| formula | symmetry | system | theory | remark | result | measured |
|---|---|---|---|---|---|---|
| Ta3Al2C3Si2 | R3m | +1.5% biaxial strain in the (10-10) plane | DFT (LDA) | - | density of states within about 0.2 eV of the Fermi energy 0.236 states/eV per atom | - |
| monoclinic ordered Ga0.5In0.5As | C2/m | - | DFT-PBE | - | density of states within about 0.2 eV of the Fermi energy 0.609 states/eV per atom; avg. Fermi velocity v_F 6.972 10⁵ m/s | - |
| Cu3Au-type Zn3Mn | - | - | TPSS | not the ground state | density of states within about 0.2 eV of the Fermi energy 0.554 states/eV per atom; avg. Fermi velocity v_F 5.023 10⁵ m/s; DOS spin polarization near E_F -29.43 %; maximum local spin moment 2.876 Bohr magnetons | Zn3Mn (α): ordered moment 2.5 μB (for Mn, neutron diffraction) |
| tetragonal Si5C3Ge2 | I-4m2 | at 6 GPa | DFT-PBE | doubtful: the k-mesh, or the interpolation on it, may be too coarse | density of states within about 0.2 eV of the Fermi energy 0.164 states/eV per atom | - |
| rhombohedral ordered Ta0.4Nb0.6N | R-3m | - | r²SCAN+D3(BJ)-ATM | - | density of states within about 0.2 eV of the Fermi energy 0.395 states/eV per atom | - |
| orthorhombic CuCaOS | Cmcm | - | WC | - | density of states within about 0.2 eV of the Fermi energy 0.602 states/eV per atom | - |
| hcp lead | - | - | WC | - | density of states within about 0.2 eV of the Fermi energy 0.536 states/eV per atom | - |
| CuTaSe3 | Amm2 | - | DFT-PBEsol | - | density of states within about 0.2 eV of the Fermi energy 0.491 states/eV per atom | - |
| V2SiGe3 | Amm2 | - | DFT-PBE | - | density of states within about 0.2 eV of the Fermi energy 0.450 states/eV per atom | - |
| Sn4S5Te2Se | - | isolated sheet, -0.5% in-plane biaxial strain | DFT (LDA) | - | density of states within about 0.2 eV of the Fermi energy 0.173 states/eV per atom; strain energy 0.477 meV atom⁻¹; mean normal membrane stress (tension positive) -0.403 N/m | - |
| orthorhombic Ga3InP3Sb | Pmm2 | +2.4% uniaxial deformation along [100] | DFT-PBE | - | density of states within about 0.2 eV of the Fermi energy 0.012 states/eV per atom; strain energy 3.953 meV atom⁻¹; axial stress under uniaxial loading (tensile positive) 2.208 GPa | - |
| orthorhombic BiSnMn | Fmmm | - | DFT-PBE | - | density of states within about 0.2 eV of the Fermi energy 0.618 states/eV per atom; DOS spin polarization near E_F -20.19 %; maximum local spin moment 3.209 Bohr magnetons | - |